DFT results

Calculations on BaCuScS3 (space group Cmcm, no. 63) with r²SCAN+rVV10 yield a bulk modulus of 68 GPa.
Calculations on AgCd2AlSe2S2 (space group Cm) with r²SCAN+rVV10 yield a bulk modulus of 53 GPa.
With r²SCAN, we obtain for BaZnO2 (space group P3_121, no. 152) a bulk modulus of 93 GPa.
With r²SCAN+rVV10, we obtain for Hg3HfS2Cl6 (space group P2_1/c, no. 14) a bulk modulus of 26 GPa.